Simulation summary

Formula & Space group & Case & Functional & Remark & Result \\
\hline
a free-standing (011) film of 8 cation layers cut from polar orthorhombic (Pca21) HfO2 & - & polar axis c, with 1 × (O replaced by 2 Cl) on each face per 37 Å² cell & r²SCAN+rVV10 & not checked against measurements; it may have no barrier to the lower form; only metastable & effective coordination number in cation layer 1 (counted from the polarization's positive face) 5.7; effective coordination number in cation layer 2 (counted from the polarization's positive face) 6.8; effective coordination number in cation layer 3 (counted from the polarization's positive face) 6.4; effective coordination number in cation layer 4 (counted from the polarization's positive face) 6.4; effective coordination number in cation layer 5 (counted from the polarization's positive face) 6.4; effective coordination number in cation layer 6 (counted from the polarization's positive face) 6.3 \\
gaseous WOCl4(PMe3) & - & name: tetrachlorooxo(trimethylphosphine)tungsten & ωB97M-V//ωB97X-D3(BJ) & not checked against measurements & vertical ionization energy 9.67 eV; adiabatic ionization energy (the cation is in loosely held pieces) 8.44 eV; vertical electron affinity 3.04 eV; adiabatic electron affinity 3.46 eV; anion vertical detachment energy 3.76 eV \\
missing O atom near the interface of amorphous SiO$_{2}$ with amorphous InGaZnO$_{4}$, atomistic model 2 & - & 3.4 Å into the amorphous InGaZnO4 from interface 2, total charge +2, reaction: H in the O vacancy + H on a nearby anion → the vacancy + H2 & HSE06 & one path at one site in one model; the end is hardly a minimum; the products have a lower arrangement; not checked against measurements & reaction energy (final less initial state) 1.74 eV \\
diamond cubic Si & Fd-3m & interstitial Os, charge +1, spin 1/2, about D2d symmetry, nucleus: Si with 4 Si at 2.33 to 2.39 Å and 1 Os at 2.46 Å, 2.46 Å from the atom with the most spin, mean of 4 alike & DD-PBE0 on HSE06 geometries & sensitive to the k-mesh; the isotropic part lacks core polarization & isotropic ²⁹Si hyperfine coupling a -8.13 MHz; axial ²⁹Si hyperfine coupling b (A∥ = a + 2b) -9.72 MHz \\